Within LC-ωPBE-D3(BJ)/SMD//B3LYP-D4 with no outer waters, [MoOF5(OH)]2- + HF = [MoOF6]2- + H2O (aqueous) (remark: not checked against measurements, and ωB97M-V/SMD's mean absolute error on binding constants is 8.1 log units) is found to have a log_10 K (25 °C) of 7.1.
Within ωB97M-V/SMD//B3LYP-D4 with 12 explicit outer waters, the aqueous equilibrium [Hf(OH)4(H2O)2] + C3H7NO2 ⇌ [Hf(C3H6NO2)(OH)3(H2O)] + 2 H2O (ligand, in any protonation state: β-alaninate) (remark: not checked against measurements, and ωB97M-V/SMD's mean absolute error on binding constants is 1.8 log units) is found to have a log_10 K (25 °C) of 1.8 and a standard Gibbs free energy of reaction at 25 °C of -10.3 kJ mol⁻¹.
Within LC-ωPBE-D3(BJ)/SMD//B3LYP-D4 with no outer waters, the aqueous equilibrium [WO4]²⁻ + C2H2O4 ⇌ [WO2(C2O4)(OH)2]²⁻ (ligand, in any protonation state: oxalate) (remark: not checked against measurements, and ωB97M-V/SMD's mean absolute error on binding constants is 8.1 log units) is found to have a log_10 K (25 °C) of 16.1.
Within r²SCAN-D4/SMD//B3LYP-D4 with no outer waters, the ligand exchange [Zr(OH)4(H2O)2] + C2H6O2 → [Zr(C2H5O2)(OH)3(H2O)] + 2 H2O in water (ligand, in any protonation state: ethylene glycol) (remark: not checked against measurements, and ωB97M-V/SMD's mean absolute error on binding constants is 8.1 log units) is found to have a log_10 K (25 °C) of 1.3.
the addition of H⁺ and Cl⁻ to neutral [PtCl3(OH)(H2O)2] in water to form [PtCl4(H2O)2] with elimination of H2O was studied in r²SCAN-D4/SMD//B3LYP-D4 with 12 explicit outer waters (remark: not checked against measurements, and ωB97M-V/SMD's mean absolute error on binding constants is 1.8 log units), where its log_10 K (25 °C) equals 1.6.
the ligand exchange [TaO(OH)3(H2O)2] + C2H4O3 → [Ta(C2H2O3)(OH)3(H2O)] + 2 H2O in water (ligand, in any protonation state: glycolate) was studied in ωB97M-V/C-PCM//B3LYP-D4 with no outer waters (remark: not checked against measurements, and ωB97M-V/SMD's mean absolute error on binding constants is 8.1 log units), where its log_10 K (25 °C) equals 11.6.
the addition of H⁺ and Cl⁻ to neutral [MoCl(OH)3(H2O)2] in water to form [MoOCl2(H2O)3] with elimination of H2O was studied in PBE0-D3(BJ)/SMD//B3LYP-D4 with 12 explicit outer waters (remark: not checked against measurements, and ωB97M-V/SMD's mean absolute error on binding constants is 1.8 log units), where its log_10 K (25 °C) equals 0.4.
the ligand exchange [NbO(OH)3(H2O)2] + C6H6O2 → [NbO(C6H5O2)(OH)2(H2O)] + 2 H2O in water (ligand, in any protonation state: catecholate) was studied in r²SCAN-D4/SMD//B3LYP-D4 with no outer waters (remark: not checked against measurements, and ωB97M-V/SMD's mean absolute error on binding constants is 8.1 log units), where its log_10 K (25 °C) equals 2.7.